Simulation summary

compound, space group, system, theory, result
(1 1 0)-oriented intermetallic Y₂PtZn surface, No. 123, 10.1 Å thick layer, DFT-PBEsol, mean density of states in a window of roughly ±0.2 eV centred on EF 0.806 states/eV per atom
Mg₂ZnO₃ (magnesium zinc oxide), No. 164, "(112̄0)-oriented surface, 7.5 Å thick layer", hybrid DFT (HSE06), E_vac − E_CBM 2.76 eV
GaCl2, Pnna, "(001) surface, 14.2 Å film", WC, E_vac − E_CBM 3.16 eV
YScAl₂N₄ (yttrium scandium aluminum nitride), No. 25, -, DFT-PBE, CBM effective mass 0.37 m_0